* Fr₂KTaTe₄ in I-42m, no. 121: r2SCAN+rVV10 calculated band gap 1.67 eV